| formula | space group | case | theory | remark | result |
|---|---|---|---|---|---|
| cubic Fe2Ta4N | Fd-3m, no. 227 | - | r²SCAN | - | pressure coefficient of the highest-frequency mode 4.0 cm-1/GPa; −∂ln ν/∂ln V for the topmost phonon mode 1.65; min. Grüneisen γ (modes ≥ 50 cm-1) 1.1; bulk modulus B 241 GPa |
| Tl2PbZrS4 | C2/c | at 300 K | r²SCAN+rVV10 | - | median phonon mean free path for heat conduction 24 nm; median group velocity v_g of the heat carriers 1.5 km/s; median phonon lifetime (heat-carrying modes) 14 ps |
| Ca(HSeO3)2·H2O | P-1 | holes | HSE06 with spin–orbit coupling | The holes are so heavy that they may hop rather than move in bands, which the calculation assumes | highest power factor normalised by the relaxation time at room temperature 5.9 ×10¹⁰ W/(m K² s); highest power factor normalised by the relaxation time at 600 K 4.7 ×10¹⁰ W/(m K² s); highest power factor normalised by the relaxation time at 900 K 4.9 ×10¹⁰ W/(m K² s) |
| Ca2BiO2(AsO4) | Cmc21 | - | r²SCAN | - | rms atomic displacement of calcium per Cartesian direction at 298 K 0.096 angstrom; rms atomic displacement of bismuth per Cartesian direction at 298 K 0.083 angstrom; rms atomic displacement of arsenic per Cartesian direction at 298 K 0.081 angstrom; rms atomic displacement of oxygen per Cartesian direction at 298 K 0.105 angstrom |
| monoclinic ordered In1.75Ga0.25O3 | C2/c, no. 15 | for T = 600 K | r²SCAN | - | percentage ratio of third-order to harmonic forces under classical thermal sampling 22; Γ_4ph as a percentage of Γ_total for heat-carrying phonons 6; wave-like tunneling share of κ_L in percent 21 |
| cubic NbAu3Te4 | P-43m, no. 215 | - | HSE06 with spin–orbit coupling | - | intrinsic carrier density at 900 K 3.1e+16 cm^-3 |
| monoclinic GaNa3F6 | P2_1/c, no. 14 | - | r²SCAN | - | energy above the convex hull 0.0 meV per atom; E_coh per atom 4.16 eV per atom; mass per unit volume 3.48 g/cm^3 |
| tetragonal CeSF | P4/nmm, no. 129 | - | r²SCAN+U | without LO-TO splitting | highest Γ-point phonon frequency 343 cm⁻¹ |